derived from r²SCAN, and from the RPA on the lowest face (on RPBE's orbitals, with r²SCAN's relaxation) gives NiRuGa2 intermetallic (space group P4/mmm, tetragonal) a ratio of shear modulus times atomic spacing to surface energy by the RPA of 12.3.